DFT results

| crystal | symmetry | case | functional | calculated electronic band gap [eV] | experiment |
|---|---|---|---|---|---|
| Bi4Br3ISe4 | Cm | - | HSE06+D3(BJ) | 1.7 | - |
| rutile tin dioxide | P4_2/mnm | +3% (100) biaxial strain | HSE06 | 2.6 | unstrained SnO2 (rutile, P42/mnm): band gap 3.5 eV |